First-principles data

| Formula | Functional | Remark | Bond dissociation energy at 0 K [eV] |
|---|---|---|---|
| the gas-phase dissociation BCl3 → BCl2 + Cl | B2GP-PLYP-D3(BJ)//ωB97X-D3(BJ) | not checked against measurements | 5.01 |